Computed values

| Crystal | Space group | Case | Method | Remark | Static k value | measured |
|---|---|---|---|---|---|---|
| Ba2PCl | #166 | uniaxial strain ∥ [11-20]: +0.8% | PBEsol | doubtful | 17.0 | - |
| zinc-blende aluminum phosphide | - | uniaxial strain ∥ [110]: -1.6% | PBEsol | - | 10.5 | unstrained AlP (zincblende, F-43m): static permittivity 9.8 (298 K) |
| B1 sodium bromide | - | (001) in-plane biaxial strain of +2.4% | PBE+D3(BJ) | - | 6.9 | unstrained NaBr (NaCl structure, Fm-3m): static permittivity 5.99 |
| ordered In0.5Al0.5P0.5As0.5 | #25 | uniaxial strain ∥ [001]: +0.5% | PBEsol | doubtful | 13.2 | - |
| ordered Mg0.5Zn0.5Te | #156 | - | PBEsol | - | 9.7 | - |
| rock-salt magnesium selenide | #225 | - | PBE | - | 19.7 | - |
| ordered In0.25Ga0.25Sc0.5N | #111 | - | PBE | - | 12.8 | - |
| kalsilite (AlKSiO4) | #173 | - | PBEsol | - | 6.8 | - |